Simulation summary

Calculations on the reaction Al-O + H2 → Al-H + H-O of one molecule with one Al-O bond in Zr₂Al₂O₇ with an amorphous structure (first-order saddle point, one 1.73 Å bond chosen as representative, attacked Al (4 O), leaving O (2 Al, 1 Zr, at 117° and 130° to the bond)) with r2SCAN+rVV10 (remark: a learned potential made the glass; other bonds change too; the attacked bond doesn't fully break) yield a Bader charge on the attacked Al atom of 2.48 e, a Bader charge q(O) of the leaving atom of -1.50 e, a q_Bader(attacking H of the molecule) of -0.59 e and an atoms-in-molecules (AIM) net charge of the transferred hydrogen of 0.62 e.